First-principles data

## InGaZnO4 in the amorphous phase, O atom (neighbours Ga at 1.90 Å (which has 3 O), In at 2.12 Å (5 O), In at 2.12 Å (5 O); 3.16 Å from the defect) at an O vacancy holding one H (charge -1; as H on metal; the missing O was bonded to 2 In and 1 Ga; nearest metals In at 1.9 Å, In at 2.5 Å, Ga at 3.1 Å, Ga at 3.7 Å and Ga at 3.8 Å)
r²SCAN results
remark: such values missed their lab check; a learned potential made the glass; it may ionize in a larger cell; metals trap two of the electrons, and in HSE06 such forms are almost never as stable as charge +1
oxygen-17 quadrupolar coupling C_Q: 4.60 MHz
quadrupolar asymmetry parameter ηQ: 0.65

## amorphous In-Ga-Zn oxide (In:Ga:Zn = 1:1:2), O atom (bonded to 1 In, 1 Ga and 2 Zn at 1.91 to 2.12 Å), defect-free, quenched sample 3
LAK on r²SCAN geometries results
remark: such values missed their lab check; a learned potential made the glass
oxygen-17 quadrupolar coupling C_Q: 2.11 MHz

## In-Ga-Zn oxide (amorphous, 1:1:4 metal atomic ratio), O atom (bonded to 2 Ga and 1 Zn at 1.84 to 2.02 Å), defect-free quenched configuration #4
r²SCAN results
remark: such values missed their lab check; a learned potential made the glass
oxygen-17 quadrupolar coupling C_Q: 3.72 MHz
quadrupolar asymmetry parameter ηQ: 0.29

## amorphous InZnO_x (In/Zn = 1/3), O atom (bonded to 4 Zn; 3.85 Å from the defect) at an O vacancy (charge +2; the missing O was bonded to 2 In and 2 Zn; nearest metals In at 2.1 Å, Zn at 2.6 Å, Zn at 2.6 Å, In at 2.7 Å and Zn at 3.2 Å)
LAK on r²SCAN geometries results
remark: such values missed their lab check; a learned potential made the glass; includes a lasting rearrangement of the glass
oxygen-17 quadrupolar coupling C_Q: 1.69 MHz

## amorphous InGaO_x (In/Ga = 1/1), O atom (bonded to 3 In at 2.04 to 2.08 Å), defect-free quenched configuration #2
r²SCAN with semicore states results
remark: such values missed their lab check; a learned potential made the glass
oxygen-17 quadrupolar coupling C_Q: 5.95 MHz

## In-Ga-Zn oxide (amorphous, 5:1:3 metal atomic ratio), O atom (neighbours Ga at 1.90 Å (which has 5 O), Zn at 2.16 Å (4 O), In at 2.16 Å (5 O), Zn at 2.17 Å (5 O); 2.49 Å from the defect) at an O vacancy (charge +2; the missing O was bonded to 3 In and 1 Ga; nearest metals In at 2.3 Å, In at 2.3 Å, Ga at 2.5 Å, In at 2.6 Å and In at 3.4 Å)
HSE06 on r²SCAN geometries results
remark: such values missed their lab check; a learned potential made the glass
oxygen-17 quadrupolar coupling C_Q: 3.94 MHz
quadrupolar asymmetry parameter ηQ: 0.76

## In-Ga-Zn oxide (amorphous, 2:1:1 metal atomic ratio), O atom (bonded to 3 In and 1 Zn; 3.76 Å from the defect) at interstitial H (charge +1; as a hydroxyl; nearest metals Ga at 2.5 Å, In at 2.6 Å, In at 2.6 Å, Zn at 2.8 Å and In at 2.9 Å)
LAK on r²SCAN geometries results
remark: such values missed their lab check; a learned potential made the glass; the sign means little, as η is near 1
oxygen-17 quadrupolar coupling C_Q: 1.53 MHz

## In-Ga-Zn oxide (amorphous, 4:1:1 metal atomic ratio), O atom (bonded to 2 In and 2 Zn; 3.96 Å from the defect) at interstitial H (charge +1; as a hydroxyl; nearest metals Zn at 2.5 Å, In at 2.6 Å, Ga at 2.6 Å, In at 2.7 Å and In at 3.0 Å)
LAK on r²SCAN geometries results
remark: such values missed their lab check; a learned potential made the glass
oxygen-17 quadrupolar coupling C_Q: -2.20 MHz

## In-Ga-Zn oxide (amorphous, 3:1:2 metal atomic ratio), O atom (bonded to 3 In and 1 Zn; 3.53 Å from the defect) at interstitial H (charge -1; as a hydroxyl; nearest metals In at 2.6 Å, In at 2.6 Å, Ga at 2.7 Å, Zn at 2.8 Å and In at 3.1 Å)
LAK on r²SCAN geometries results
remark: such values missed their lab check; a learned potential made the glass; it may ionize in a larger cell; metals trap two of the electrons, and in HSE06 such forms are almost never as stable as charge +1
oxygen-17 quadrupolar coupling C_Q: 2.96 MHz

## amorphous InZnO_x (In/Zn = 1/5), O atom (bonded to 4 Zn; 3.97 Å from the defect) at an O vacancy (charge +2; the missing O was bonded to 4 Zn; nearest metals Zn at 2.1 Å, Zn at 2.5 Å, Zn at 2.6 Å, Zn at 2.7 Å and Zn at 3.7 Å)
r²SCAN results
remark: such values missed their lab check; a learned potential made the glass; includes a lasting rearrangement of the glass
oxygen-17 quadrupolar coupling C_Q: 2.54 MHz
quadrupolar asymmetry parameter ηQ: 0.51

## amorphous In-Zn oxide (In:Zn = 1:1), O atom (bonded to 3 In and 1 Zn; 3.89 Å from the defect) at interstitial H (charge -1; as H on metal; nearest metals In at 1.8 Å, Zn at 1.9 Å, In at 2.5 Å, In at 2.8 Å and Zn at 2.8 Å)
HSE06 on r²SCAN geometries results
remark: such values missed their lab check; a learned potential made the glass; usually not the lowest form at this charge
oxygen-17 quadrupolar coupling C_Q: -1.76 MHz

## In-Ga-Zn oxide (amorphous, 1:2:1 metal atomic ratio), O atom (bonded to 1 In, 1 Ga and 1 Zn at 1.85 to 2.15 Å), defect-free quenched configuration #1
HSE06 on r²SCAN geometries results
remark: such values missed their lab check; a learned potential made the glass
oxygen-17 quadrupolar coupling C_Q: 6.03 MHz